formula & symmetry & case & method & remark & result \\
\hline
N + Ge system (two neutral atoms in free space) & - & lowest electronic state found & scalar-relativistic r²SCAN & - & energy gap between the two lowest electronic configurations found at 0.6 Å 0.12 eV; energy gap between the two lowest electronic configurations found at 0.7 Å 0.08 eV; energy gap between the two lowest electronic configurations found at 0.8 Å 0.80 eV; energy gap between the two lowest electronic configurations found at 1.5 Å 0.84 eV \\
α-quartz SiO2(0001) with 9.7 geminal silanols per nm² & - & reaction O-H* + HfCl4 → O-HfCl3* + HCl (first ligand exchange), 1.44 nm² cell & r²SCAN+rVV10 & - & d(Hf-O) of the new bond, product 1.94 Å \\
beta-Si3N4 & P63/m & As on N's site, charge -3, spin 1/2, on the N site with 3 Si at a mean 1.74 Å, about C1 symmetry, nucleus: Si with 3 N at 1.86 to 1.88 Å, 2.67 Å from the atom with the most spin & HSE06 & this charge is never the stable one; the isotropic part lacks core polarization & ²⁹Si isotropic hyperfine coupling constant 38.1 MHz; ²⁹Si anisotropic hyperfine parameter b (with A∥ = a + 2b) -13.4 MHz \\
amorphous oxide with a metal composition of In:Ga:Zn = 4:2:3 & - & O atom (neighbours Ga at 1.93 Å (which has 3 O), In at 2.07 Å (4 O), In at 2.09 Å (5 O), Zn at 2.21 Å (5 O); 2.95 Å from the defect) at an O vacancy holding one H (charge +1; as H on metal; the missing O was bonded to 1 In, 1 Ga and 1 Zn; nearest metals Ga at 1.9 Å, Zn at 2.3 Å, In at 2.6 Å, Zn at 3.0 Å and In at 3.5 Å) & r2SCAN & not checked against measurements; a learned potential made the glass; without the cell's charged background, about 0.2 eV higher per unit of positive charge; with the core hole its sign may differ & O 1s binding energy shift in the initial-state approximation, relative to the O mean in the pristine film 0.47 eV; O 1s binding energy shift without final-state effects, relative to the same atom in the absence of the defect 0.27 eV \\
B at the Mo Σ3 (111) symmetric tilt GB with [1-10] tilt axis (bcc) & - & one solute atom per 0.69 nm² & r2SCAN & not checked against measurements & free surface segregation energy of an interstitial solute relative to bulk Mo, solute left in place on cleaving (< 0 when bound) -1.87 eV \\
the gas-phase reaction MgEt2 → MgEt + Et & - & - & CCSD(T)//PBE0-D3(BJ) & not checked against measurements & bond dissociation energy at 298 K (as an enthalpy) 234.2 kJ mol⁻¹ \\
free-standing HfO$_2$ slab (parent phase: polar orthorhombic Pca21, orientation: (101), cation layers: 8) & - & polar axis c, at +1.5% biaxial strain, bare & r²SCAN+rVV10 & not checked against measurements; it may have no barrier to the lower form; only metastable & vacuum level (VL) offset of the +P face with respect to the −P face -2.12 eV \\
amorphous Ga$_2$O$_3$ (a-Ga$_2$O$_3$) & - & Ga atom (with a share of the trapped electrons; neighbours O at 1.88, 1.98 and 2.04 Å; nearest metal Ga at 2.63 Å; 1.52 Å from the defect) at an O vacancy (charge 0; the missing O was bonded to 3 Ga; nearest metals Ga at 1.5 Å, Ga at 1.6 Å, Ga at 2.5 Å, Ga at 3.3 Å and Ga at 3.3 Å) & HSE06 on r²SCAN geometries & such values missed their lab check; a learned potential made the glass & ⁷¹Ga quadrupolar coupling constant C_Q -30.0 MHz; electric-field-gradient (EFG) asymmetry η 0.73 \\
one S atom on free-standing monolayer h-BN with a divacancy & - & - & r²SCAN+rVV10 & r2SCAN+rVV10 missed the one such barrier measured; bonds of the sheet break open; the top is no saddle, but the path's highest minimum; only between two bound sites, not for getting free; leaving the opening costs more & E$_a$ for sheet penetration from the landing site 0.00 eV \\
NiAl & Pm-3m, no. 221 & (2 2 -1) surface plane, unreconstructed, vicinal to (110), lowest-energy edge termination in PBEsol at midway chemical potentials, whose least coordinated atom is Al with 7 neighbours, with 0.5 more Al atoms per period than the crystal and its terraces would have & r²SCAN+rVV10 on rescaled PBEsol geometries & not checked against measurements & surface energy (chemical potentials midway between the pure elements' limits) 2.2 J m-2 \\
the gas-phase ligand exchange NbF5 + SiH3N(CH3)2 → Nb(N(CH3)2)F4 + SiH3F & - & - & PW6B95-D3(BJ)//ωB97X-D3(BJ) & not checked against measurements & heat of reaction ΔH at 298 K -41.5 kJ mol⁻¹ \\
first intermediate in the aqueous cleavage of the Si-N bond of SiF3-NHSiH3 (a cluster model of silicon nitride) by F⁻ & - & 3 further explicit waters, etchant at 1 mol/L, associative path; at this point: adduct & B3LYP-D4/C-PCM & - & Si–N_LG distance (LG: leaving group) 1.725 Å \\